tetragonal Al3IrOs (space group #107) by r²SCAN -> density 11.24 g/cm³, energy above competing phases 56 meV/atom, cohesive energy 5.95 eV/atom, states at Fermi level 0.21 per eV per atom
Mg5In2Ga4O8(PO4)4 (space group C2/m) by r²SCAN -> density 4.45 g/cm³, energy above competing phases 69 meV/atom, cohesive energy 5.17 eV/atom
triclinic Mo2CrCuO8 (space group #2) by r²SCAN+U -> density 3.93 g/cm³, energy above competing phases 44 meV/atom
In2Ga8As9P (space group P1) by r²SCAN+rVV10 -> density 5.33 g/cm³, energy above competing phases 20 meV/atom, cohesive energy 3.44 eV/atom
rhombohedral Mn3Ge2O25P6 (space group #148) by r²SCAN+U -> density 3.20 g/cm³, energy above competing phases 20 meV/atom
trigonal Ti9C8As2 (space group #164) by PBEsol -> density 5.10 g/cm³, energy above competing phases 44 meV/atom, states at Fermi level 0.23 per eV per atom
monoclinic Ga2InTe3 (space group #12) by r²SCAN+rVV10 -> density 5.00 g/cm³, energy above competing phases 18 meV/atom, cohesive energy 3.09 eV/atom
Rh2SnAs (space group Pmn21) by r²SCAN+rVV10 -> density 9.91 g/cm³, energy above competing phases 49 meV/atom, cohesive energy 5.09 eV/atom, states at Fermi level 0.20 per eV per atom
orthorhombic Ga2YLaCa2O8 (space group #26) by r²SCAN -> density 4.63 g/cm³, energy above competing phases 5 meV/atom, cohesive energy 5.97 eV/atom
cubic NdB3C3 (space group #223) by r²SCAN -> density 6.08 g/cm³, energy above competing phases 328 meV/atom
orthorhombic Zr2O9As2 (space group #64) by r²SCAN -> density 4.22 g/cm³, energy above competing phases 8 meV/atom, cohesive energy 5.70 eV/atom
hexagonal PtKSi (space group #194) by r²SCAN -> density 5.70 g/cm³, energy above competing phases 127 meV/atom, cohesive energy 4.20 eV/atom, states at Fermi level 0.48 per eV per atom